First-principles data

- α-cristobalite SiO2(101) surface with 4.9 single silanol groups per nm², band of the bend of OH bonded to Hf and Si (one mode per cell) at the reacting site before the step O-HfI3* + H → O-HfI2* + HI (earlier: HfI4 binds at O-H and loses I as HI), 1.6 nm² cell: PBEsol (remark: not checked against measurements; rough, from few k-points) in-plane IR intensity per cell (x + y) 130 km/mol